mBEEF gives ZrAuIn (space group P63/mmc) an electronic density of states near the Fermi level (within about 0.4 eV) of 0.375 states/eV per atom.